Calculated properties

Ti₂Zn₃Ga in Pmm2
functional: GGA-PBEsol
electron-phonon resistivity at 300 K: 61.8 μΩ cm

MnP-type nickel monosilicide in Pnma
functional: GGA-PBEsol
electron-phonon resistivity at 300 K: 8.8 μΩ cm
expt.: resistivity 10.5 μΩ cm (298 K)

Ti₂AlO in P6₃/mmc
functional: r²SCAN
electron-phonon resistivity at 300 K: 57.5 μΩ cm

Mg3Y3AuSi2 in P-62m
functional: GGA-PBEsol
remark: doubtful
electron-phonon resistivity at 300 K: 48.8 μΩ cm

Mg₂AuAg in Fm3̄m, started as Fm-3m
functional: r²SCAN
electron-phonon resistivity at 300 K: 4.6 μΩ cm

La₂C in P3̄m1
functional: r²SCAN
electron-phonon resistivity at 300 K: 51.6 μΩ cm

YCdCu in I4mm
functional: GGA-PBEsol
electron-phonon resistivity at 300 K: 38.4 μΩ cm

V4MgC2Sb in P-6m2
functional: GGA-PBEsol
electron-phonon resistivity at 300 K: 77.7 μΩ cm

niobium(III) oxide (Nb₂O₃) in C2/c
functional: GGA-PBEsol
remark: doubtful
electron-phonon resistivity at 300 K: 68.1 μΩ cm

CoNiCuAl₃ in P3m1, +1.6% biaxial strain in the (11-20) plane
functional: GGA-PBEsol
electron-phonon resistivity at 300 K: 9.5 μΩ cm

MgNbZn2 in Fm-3m
functional: GGA-PBEsol
electron-phonon resistivity at 300 K: 37.7 μΩ cm

Ti2SiGe3 in Amm2, on the lattice of Mo2SiGe3
functional: GGA-PBEsol
electron-phonon resistivity at 300 K: 24.7 μΩ cm

Zr₂CSb in P6₃/mmc
functional: GGA-PBEsol
electron-phonon resistivity at 300 K: 22.2 μΩ cm

ZrNb₃C₄ in Cmmm
functional: GGA-PBEsol
electron-phonon resistivity at 300 K: 21.9 μΩ cm

rock-salt tantalum carbide
functional: GGA-PBEsol
electron-phonon resistivity at 300 K: 15.1 μΩ cm
expt.: resistivity 30 μΩ cm (NaCl type)

Co₂SnGe₂ in P3̄m1, on the lattice of Co2GaGe2
functional: GGA-PBEsol
electron-phonon resistivity at 300 K: 32.1 μΩ cm

ZrTa2SiC2 in P63mc, on the lattice of ZrTa2AlC2
functional: r²SCAN
electron-phonon resistivity at 300 K: 81.5 μΩ cm

CoNi2RhAl4 in Pmmm
functional: r²SCAN
electron-phonon resistivity at 300 K: 10.3 μΩ cm

SrPtSi3 in I4mm
functional: GGA-PBEsol
electron-phonon resistivity at 300 K: 21.0 μΩ cm

NbWVC₃ in Cm
functional: GGA-PBEsol
electron-phonon resistivity at 300 K: 49.9 μΩ cm

TaW₃Mo₄ in Pmm2
functional: GGA-PBEsol
electron-phonon resistivity at 300 K: 18.8 μΩ cm

Sr2Cu2In in Immm
functional: r²SCAN
electron-phonon resistivity at 300 K: 30.5 μΩ cm

TaAu3Zn2 in P4/mmm
functional: r²SCAN
electron-phonon resistivity at 300 K: 12.2 μΩ cm

LaPt₂Sn in R3̄m
functional: GGA-PBEsol
electron-phonon resistivity at 300 K: 20.4 μΩ cm